Calculated properties

An O atom (bonded to 2 Ga and 2 Zn; 3.32 Å from the defect) at interstitial H (charge -1; as a hydroxyl; nearest metals Ga at 2.3 Å, Zn at 2.4 Å, Ga at 2.6 Å, Ga at 2.7 Å and Zn at 2.8 Å) in Ga-Zn-O in the amorphous phase (Ga:Zn at. ratio 1:2) was studied in r2SCAN (remark: not checked against measurements; a learned potential made the glass; it may ionize in a larger cell; metals trap two of the electrons, and in HSE06 such forms are almost never as stable as charge +1; without the cell's charged background, about 0.2 eV higher per unit of positive charge; with the core hole its sign may differ), where its initial-state O 1s binding-energy shift (relative to its element's mean in the defect-free film) equals 0.69 eV and its initial-state O 1s binding-energy shift (relative to the same atom without the defect) equals -0.06 eV.
Within HISS, substitutional carbon (C_O) with additional hydrogen near the a-SiO$_2$/a-InGaZnO$_4$ heterointerface (4.0 Å into the amorphous InGaZnO4 from interface 1) (remark: one site in one model; includes a wider rearrangement of the stack; an unsure charge correction; its depth differs with its charge; not checked against measurements) is found to have a binding energy (positive if bound) relative to a free H atom (charge +4 before and after) of 0.59 eV.
Within r²SCAN-D4/SMD//B3LYP-D4, the cleavage of the Si–H bond in the SiH(GeH$_3$)F–H cluster model of SiGe by OH⁻ in aqueous solution (3 further explicit waters, etchant at 1 mol/L, associative path) (remark: this method missed its lab check; no saddle was found, so a constrained structure stands in for it) is found to have a Gibbs energy of the second transition state relative to the separated reactants (Si-H breaks, 25 °C) of 13.3 kJ/mol.
A loss peak (mostly the bend of NH bonded to two Si) in the infrared difference spectrum (after less before, reacting groups only, field normal to the surface, 20 cm-1 line width) of the step N-H* + HfBr4 → N-HfBr3* + HBr on β-Si$_3$N$_4$(0001) with NH$_2$ and NH coverages of 6.0 and 6.0 nm⁻² (1.5 nm² cell) was studied in r²SCAN+rVV10 (remark: not checked against measurements; the product may have lower forms), where its infrared intensity lost (per cell, as that of one line of the same height) equals 35 km/mol.
an unsupported (0001) nanosheet of 7 cation layers taken from the wurtzite polymorph of AlN (P6_3mc) (2×2 cell, with 3 × (OH⁻ added on the positive face and H⁺ added on the negative face), doped with 1 La for Al per 33 Å² cell, dopants in the outermost cation layer at the polarization's negative face) was studied in r²SCAN on r²SCAN+rVV10 geometries (remark: the same calculation in r2SCAN+rVV10 missed its lab check; includes a lasting rearrangement of the host), where its segregation energy from the film's middle (negative if favorable) equals -2.313 eV per La.
MgF$_2$ [P4$_2$/mnm] (rutile-type structure, in shear on (010) along [001], other stresses relaxed) was studied in r2SCAN, where its volume change (at 1.4% shear strain) equals 0.0 %, its volume change (at 3.5% shear strain) equals 0.0 %, its volume change (at 7% shear strain) equals 0.1 %, its volume change (at 10.5% shear strain) equals 0.2 %, its volume change (at 14% shear strain) equals 0.3 % and its volume change (at 17.5% shear strain) equals 0.4 %.
thermal ALD, film: NiAl, starting surface: NiAl(110), mixed Al/Ni termination, pulse sequence: Ni(CO)$_4$, Al(CH$_3$)$_2$Cl, H$_2$ (doses: 10 Pa for 2 s then 100 Pa for 10 s then 100 Pa for 10 s, with 5 s purges) was studied in a mean-field microkinetic model on r²SCAN+rVV10//rev-vdW-DF2 (worse than guessing on published processes) (remark: this model missed its lab check; growth from the precursor alone may be false; the model has no sink for the precursor's carbon, so any that stays limits growth; unlimited, CVD-like growth from an endless supply of gas, off the film's composition, with solid C favoured), where its net Ni growth per cycle (100 °C) equals 4.2 atoms/nm², its net Ni growth per cycle (200 °C) equals 1400 atoms/nm² and its net Ni growth per cycle (300 °C) equals 100000 atoms/nm².
the gas-phase dissociation V(NtBu)Cl3 → V(NtBu)Cl2 + Cl was studied in r²SCAN-D4//ωB97X-D3(BJ) (remark: not checked against measurements; the double hybrid and the other functionals disagree), where its bond dissociation energy at 0 K equals 3.82 eV.